First-principles data

[DFT (PBEsol)] O8SnTi3 (P2), +1.5% uniaxial strain parallel to [100]: average volume per atom = 10.7 Å³ per atom
[r2SCAN meta-GGA] O8V2W (P1), ordered P1 structure with 75% unlike-atom pairs: average volume per atom = 12.7 Å³ per atom